First-principles data

crystal  space group  functional  V/N [A^3/atom]
BeTe2Zn  Pmc2_1  r2SCAN  25.5
SrRhNiGa2  I-4m2  TM  18.2